We ran r2SCAN meta-GGA on Ni2In2Ga (space group No. 71) and found that its λ_dip (reflectance) is 470 nm and its reflectance at the dip is 46 %.